gallium zinc oxide (amorphous, 2 Ga per 1 Zn), O atom (bonded to 2 Ga and 1 Zn; 3.02 Å from the defect) at an O vacancy holding one H (charge -1; as H on metal; the missing O was bonded to 2 Ga and 1 Zn; nearest metals Ga at 1.6 Å, Zn at 1.8 Å, Ga at 3.1 Å, Zn at 3.4 Å and Ga at 3.5 Å) by DFT (r2SCAN) (remark: such values missed their lab check; a learned potential made the glass; metals trap two of the electrons) => ¹⁷O QCC (C_Q) 2.86 MHz, quadrupole asymmetry parameter η 0.89
amorphous In-Zn oxide (In:Zn = 2:1), O atom (bonded to 4 In; 2.63 Å from the defect) at an O vacancy (charge 0; the missing O was bonded to 3 In and 1 Zn; nearest metals In at 1.2 Å, In at 2.2 Å, In at 2.4 Å, Zn at 2.6 Å and In at 3.6 Å) by HSE06 on r2SCAN geometries (remark: such values missed their lab check; a learned potential made the glass; it may ionize in a larger cell) => ¹⁷O QCC (C_Q) -2.14 MHz
amorphous In-Ga-Zn oxide (In:Ga:Zn = 1:1:4), O atom (bonded to 2 In and 2 Zn; 2.98 Å from the defect) at an O vacancy holding two H (charge +2; as one H on metal and a hydroxyl; the missing O was bonded to 2 In and 2 Zn; nearest metals In at 1.9 Å, Zn at 2.1 Å, Zn at 2.2 Å, Ga at 3.1 Å and In at 3.2 Å) by LAK on r2SCAN geometries (remark: such values missed their lab check; a learned potential made the glass) => ¹⁷O QCC (C_Q) -3.51 MHz
amorphous Ga-Zn oxide (Ga:Zn = 1:2), O atom (bonded to 4 Zn; 3.53 Å from the defect) at an O vacancy (charge +2; the missing O was bonded to 2 Ga and 2 Zn; nearest metals Zn at 2.1 Å, Ga at 2.5 Å, Ga at 2.6 Å, Ga at 2.6 Å and Zn at 2.7 Å) by LAK on r2SCAN geometries (remark: such values missed their lab check; a learned potential made the glass) => ¹⁷O QCC (C_Q) 1.98 MHz
gallium zinc oxide (amorphous, 1 Ga per 5 Zn), O atom (bonded to 1 Ga and 3 Zn at 1.87 to 2.09 Å), defect-free, quenched sample 6 by HSE06 on r2SCAN geometries (remark: such values missed their lab check; a learned potential made the glass; the sign means little, as η is near 1) => ¹⁷O QCC (C_Q) -3.29 MHz
indium gallium oxide (amorphous, 1 In per 5 Ga), O atom (bonded to 3 Ga at 1.82 to 1.89 Å) (the lower in coupling of 2 such), defect-free, quenched sample 8 by DFT (r2SCAN) (remark: such values missed their lab check; a learned potential made the glass) => ¹⁷O QCC (C_Q) 4.88 MHz, quadrupole asymmetry parameter η 0.10
indium gallium oxide (amorphous, 1 In per 1 Ga), O atom (bonded to 1 In and 2 Ga at 1.83 to 2.21 Å), defect-free, quenched sample 6 by DFT (r2SCAN) (remark: such values missed their lab check; a learned potential made the glass) => ¹⁷O QCC (C_Q) 6.69 MHz, quadrupole asymmetry parameter η 0.33
indium zinc oxide (amorphous, 5 In per 1 Zn), O atom (bonded to 4 In; 3.58 Å from the defect) at interstitial H (charge +1; as a hydroxyl; nearest metals Zn at 2.5 Å, Zn at 2.5 Å, In at 2.7 Å, In at 2.7 Å and In at 2.8 Å) by HSE06 on r2SCAN geometries (remark: such values missed their lab check; a learned potential made the glass; the sign means little, as η is near 1) => ¹⁷O QCC (C_Q) 1.06 MHz
amorphous In2O3 (a-In2O3), O atom (bonded to 3 In; 3.58 Å from the defect) at interstitial H (charge -1; as a hydroxyl; nearest metals In at 2.5 Å, In at 2.6 Å, In at 2.8 Å, In at 2.9 Å and In at 3.3 Å) by DFT (r2SCAN) (remark: such values missed their lab check; a learned potential made the glass; it may ionize in a larger cell; metals trap two of the electrons, and in HSE06 such forms are almost never as stable as charge +1) => ¹⁷O QCC (C_Q) 4.75 MHz, quadrupole asymmetry parameter η 0.56
gallium zinc oxide (amorphous, 5 Ga per 1 Zn), O atom (neighbours Ga at 1.83 Å (which has 4 O), Ga at 1.86 Å (4 O), Ga at 1.99 Å (5 O); 2.38 Å from the defect) at an O vacancy holding one H (charge +1; as H on metal; the missing O was bonded to 3 Ga; nearest metals Ga at 1.7 Å, Ga at 2.3 Å, Ga at 2.5 Å, Ga at 2.9 Å and Ga at 3.3 Å) by HSE06 on r2SCAN geometries (remark: such values missed their lab check; a learned potential made the glass) => ¹⁷O QCC (C_Q) 5.78 MHz, quadrupole asymmetry parameter η 0.62
non-crystalline In–Ga–Zn oxide with [In]:[Ga]:[Zn] = 1:3:6, O atom (bonded to 1 Ga and 3 Zn at 1.88 to 2.11 Å), defect-free, quenched sample 5 by DFT (r2SCAN) (remark: such values missed their lab check; a learned potential made the glass) => ¹⁷O QCC (C_Q) -1.85 MHz, quadrupole asymmetry parameter η 0.34
amorphous In-Ga-Zn oxide (In:Ga:Zn = 1:4:1), O atom (bonded to 1 In and 3 Ga; 3.20 Å from the defect) at an O vacancy (charge +2; the missing O was bonded to 3 Ga; nearest metals Ga at 1.6 Å, Ga at 2.3 Å, Ga at 3.0 Å, Ga at 3.2 Å and Ga at 3.3 Å) by DFT (r2SCAN) (remark: such values missed their lab check; a learned potential made the glass; includes a lasting rearrangement of the glass) => ¹⁷O QCC (C_Q) -3.55 MHz, quadrupole asymmetry parameter η 0.52
indium gallium oxide (amorphous, 1 In per 2 Ga), O atom (bonded to 2 In and 2 Ga at 2.00 to 2.36 Å), defect-free, quenched sample 8 by DFT (r2SCAN) (remark: such values missed their lab check; a learned potential made the glass) => ¹⁷O QCC (C_Q) -2.82 MHz, quadrupole asymmetry parameter η 0.35
amorphous In-Ga-Zn oxide (In:Ga:Zn = 1:2:1), O atom (bonded to 2 Ga and 1 Zn; 3.72 Å from the defect) at interstitial H (charge -1; as a hydroxyl; nearest metals Ga at 2.4 Å, Ga at 2.4 Å, In at 2.8 Å, Ga at 2.9 Å and Ga at 3.0 Å) by HSE06 on r2SCAN geometries (remark: such values missed their lab check; a learned potential made the glass; it may ionize in a larger cell; metals trap two of the electrons, and in HSE06 such forms are almost never as stable as charge +1; includes a lasting rearrangement of the glass) => ¹⁷O QCC (C_Q) 5.98 MHz
non-crystalline In–Ga–Zn oxide with [In]:[Ga]:[Zn] = 2:3:1, O atom (bonded to 3 Ga; 2.57 Å from the defect) at an O vacancy holding one H (charge +1; as H on metal; the missing O was bonded to 2 Ga and 1 Zn; nearest metals Ga at 1.7 Å, Ga at 1.7 Å, Zn at 2.6 Å, Ga at 3.5 Å and Zn at 3.5 Å) by LAK on r2SCAN geometries (remark: such values missed their lab check; a learned potential made the glass; includes a lasting rearrangement of the glass) => ¹⁷O QCC (C_Q) 5.28 MHz
indium gallium oxide (amorphous, 2 In per 1 Ga), O atom (bonded to 2 In and 1 Ga; to 3 In and 1 Ga without the defect; 2.61 Å from the defect) at interstitial H (charge -1; as a hydroxyl; nearest metals Ga at 2.4 Å, In at 2.5 Å, In at 2.7 Å, In at 2.7 Å and In at 2.8 Å) by DFT (r2SCAN) (remark: such values missed their lab check; a learned potential made the glass; metals trap two of the electrons, and in HSE06 such forms are almost never as stable as charge +1) => ¹⁷O QCC (C_Q) -3.34 MHz, quadrupole asymmetry parameter η 0.40